Computed values

[PET-OMAD-S (machine-learned potential)] GaAlP2 (space group R3m), +0.75% biaxial strain in the (0001) plane (remark: without LO-TO splitting): highest-frequency Γ mode without LO–TO splitting = 425 1/cm